r2SCAN with HSE06 band edges predicts that Pt₇Cu in contact with 6H-SiC(0001) (remark: this method failed its lab check) has an n-type Schottky barrier height of 1.70 eV and a p-type Schottky barrier height of 1.21 eV.
DFT-r2SCAN gives a Ta₃Tc electrode on Al₂O₃ (remark: a learned potential made the glass) a Φ_m of the separated electrode of 4.016 eV and an unrelaxed work of adhesion of 3.032 J/m2.